Within r2SCAN+rVV10 shifted to the HSE06 gap, KLiPuBr6 (P-31c) is found to have a calculated offset of the absorption onset above the band gap of 0.09 eV, a direct absorption edge (α = 10 μm⁻¹) of 3.03 eV, a direct contribution to the absorption coefficient at 589 nm of 0.00 per μm and a limiting efficiency of a 0.5-micrometre-thick solar cell based on the direct absorption spectrum of 13.9 %. MgInVCl6 (#5) was studied in r2SCAN+U+rVV10 shifted to the HSE06 gap, where its calculated offset of the absorption onset above the band gap equals 0.21 eV, its direct absorption edge (α = 10 μm⁻¹) equals 1.99 eV, its direct contribution to the absorption coefficient at 589 nm equals 16 per μm and its limiting efficiency of a 0.5-micrometre-thick solar cell based on the direct absorption spectrum equals 20.6 %. Within r2SCAN shifted to the HSE06 gap, SrCaSn (P4/nmm) is found to have a calculated offset of the absorption onset above the band gap of 0.38 eV, a direct absorption edge (α = 10 μm⁻¹) of 1.34 eV, a direct contribution to the absorption coefficient at 589 nm of 46 per μm and a limiting efficiency of a 0.5-micrometre-thick solar cell based on the direct absorption spectrum of 15.0 %. Within r2SCAN+rVV10 shifted to the HSE06 gap, CaGa2Te4 (Cccm) is found to have a calculated offset of the absorption onset above the band gap of 1.26 eV, a direct absorption edge (α = 10 μm⁻¹) of 2.49 eV, a direct contribution to the absorption coefficient at 589 nm of 0.45 per μm and a limiting efficiency of a 0.5-micrometre-thick solar cell based on the direct absorption spectrum of 6.9 %. Na3La3PaS8 (#166) was studied in r2SCAN+rVV10 shifted to the HSE06 gap, where its calculated offset of the absorption onset above the band gap equals 0.19 eV, its direct absorption edge (α = 10 μm⁻¹) equals 4.57 eV, its direct contribution to the absorption coefficient at 589 nm equals 1.4 per μm and its limiting efficiency of a 0.5-micrometre-thick solar cell based on the direct absorption spectrum equals 19.8 %. ordered Hg0.5Cd0.5Cl (#166) was studied in r2SCAN+rVV10 shifted to the HSE06 gap, where its calculated offset of the absorption onset above the band gap equals 1.19 eV, its direct absorption edge (α = 10 μm⁻¹) equals 2.99 eV, its direct contribution to the absorption coefficient at 589 nm equals 0.00 per μm and its limiting efficiency of a 0.5-micrometre-thick solar cell based on the direct absorption spectrum equals 2.9 %. Rb2SmHoSe4 (#10) was studied in r2SCAN+rVV10 shifted to the HSE06 gap (remark: 4f levels left out), where its calculated offset of the absorption onset above the band gap equals 0.67 eV, its direct absorption edge (α = 10 μm⁻¹) equals 3.46 eV, its direct contribution to the absorption coefficient at 589 nm equals 0.00 per μm and its limiting efficiency of a 0.5-micrometre-thick solar cell based on the direct absorption spectrum equals 2.2 %. RbZn4As3 (#166) was studied in r2SCAN shifted to the HSE06 gap, where its calculated offset of the absorption onset above the band gap equals 0.80 eV, its direct absorption edge (α = 10 μm⁻¹) equals 1.87 eV, its direct contribution to the absorption coefficient at 589 nm equals 27 per μm and its limiting efficiency of a 0.5-micrometre-thick solar cell based on the direct absorption spectrum equals 13.4 %. Within r2SCAN shifted to the HSE06 gap with spin–orbit coupling, Sr2ZnBiAs (#36) is found to have a calculated offset of the absorption onset above the band gap of 0.81 eV, a direct absorption edge (α = 10 μm⁻¹) of 1.78 eV, a direct contribution to the absorption coefficient at 589 nm of 18 per μm and a limiting efficiency of a 0.5-micrometre-thick solar cell based on the direct absorption spectrum of 5.6 %. MgMn2O4 (#9) was studied in r2SCAN+U shifted to the HSE06 gap, where its calculated offset of the absorption onset above the band gap equals 0.23 eV, its direct absorption edge (α = 10 μm⁻¹) equals 3.12 eV, its direct contribution to the absorption coefficient at 589 nm equals 0.00 per μm and its limiting efficiency of a 0.5-micrometre-thick solar cell based on the direct absorption spectrum equals 12.2 %. Na3Mn2InS6 (#2) was studied in r2SCAN shifted to the HSE06 gap, where its calculated offset of the absorption onset above the band gap equals 0.14 eV, its direct absorption edge (α = 10 μm⁻¹) equals 2.46 eV, its direct contribution to the absorption coefficient at 589 nm equals 1.5 per μm and its limiting efficiency of a 0.5-micrometre-thick solar cell based on the direct absorption spectrum equals 24.6 %. Within r2SCAN shifted to the HSE06 gap, LaTaN3 (#12) is found to have a calculated offset of the absorption onset above the band gap of 0.23 eV, a direct absorption edge (α = 10 μm⁻¹) of 3.04 eV, a direct contribution to the absorption coefficient at 589 nm of 0.00 per μm and a limiting efficiency of a 0.5-micrometre-thick solar cell based on the direct absorption spectrum of 6.9 %. Ag3SF (#12) was studied in r2SCAN shifted to the HSE06 gap, where its calculated offset of the absorption onset above the band gap equals 0.07 eV, its direct absorption edge (α = 10 μm⁻¹) equals 2.38 eV, its direct contribution to the absorption coefficient at 589 nm equals 6.2 per μm and its limiting efficiency of a 0.5-micrometre-thick solar cell based on the direct absorption spectrum equals 18.6 %. Mg2ZnAs2 (P3m1) was studied in r2SCAN shifted to the HSE06 gap, where its calculated offset of the absorption onset above the band gap equals 0.42 eV, its direct absorption edge (α = 10 μm⁻¹) equals 2.52 eV, its direct contribution to the absorption coefficient at 589 nm equals 3.3 per μm and its limiting efficiency of a 0.5-micrometre-thick solar cell based on the direct absorption spectrum equals 20.3 %. Within r2SCAN+U shifted to the HSE06 gap, Li3MgNi3O8 (P1) is found to have a calculated offset of the absorption onset above the band gap of 0.11 eV, a direct absorption edge (α = 10 μm⁻¹) of 3.13 eV, a direct contribution to the absorption coefficient at 589 nm of 0.00 per μm and a limiting efficiency of a 0.5-micrometre-thick solar cell based on the direct absorption spectrum of 16.7 %. hexagonal Na3Bi (#194) was studied in r2SCAN+rVV10 shifted to the HSE06 gap, where its calculated offset of the absorption onset above the band gap equals 0.17 eV, its direct absorption edge (α = 10 μm⁻¹) equals 1.88 eV, its direct contribution to the absorption coefficient at 589 nm equals 26 per μm and its limiting efficiency of a 0.5-micrometre-thick solar cell based on the direct absorption spectrum equals 3.0 %.